At the ωB97X-D3(BJ) level, gaseous GaCl2I (name: dichloroiodogallium) shows a distance from the gallium centre to a ligand chlorine atom of 2.115 Å, a gallium–iodine distance of 2.426 Å, a θ_Cl-Ga-Cl of 118 deg and an angle between the Ga–Cl and Ga–I bonds of 121 deg.

According to r²SCAN+rVV10, Cd:Hf0.5Zr0.5O2 in the antipolar Pbca phase, 6.25 cation% Cd, with compensating V_O on 3.12% of O sites (fully relaxed, single Hf15Zr15Cd2O62 SQS) has a mean Bader net atomic charge on cadmium of 1.32 e, a mean Bader net atomic charge on hafnium of 2.72 e, a mean Bader net atomic charge on zirconium of 2.69 e and a mean Bader net atomic charge on oxygen of -1.35 e.

At the HSE06 level, interstitial O in 4H-SiC (space group P63mc) (net spin 1 μB at charge -1 and 0 μB at charge -2, in a metastable form at charge -1) (remark: one charge is never the lowest (negative U); such energies were too low in their lab check) shows a classical (Franck-Condon) emission energy for radiative electron capture at charge -1 of 1.25 eV, a vertical photoionization energy for electron emission from charge state -2 of 2.75 eV, a vertical emission energy for radiative hole capture at charge state -2 of 0.39 eV and a vertical excitation energy from the VBM to the defect level, initial charge state -1 of 1.89 eV.

According to r2SCAN, a pair made of a missing Ga atom and a missing O atom in IGZO (space group P2/m, monoclinic) (ordered cations, at the O site with nearest neighbours 2 Ga + 2 Zn (d_avg = 1.99 Å), spin moment 1 μB in the 0 charge state and 0 μB in the -1 charge state) (remark: such barriers missed their lab check, and real ones can be far lower) has a ΔEb for electron capture, q = 0 (classical, from potential energy curves along the configuration coordinate) of 0.35 eV, an activation barrier for capture of an electron at charge 0, Marcus model of 0.39 eV and a Marcus barrier height for hole trapping at the defect with charge -1 of 0.00 eV.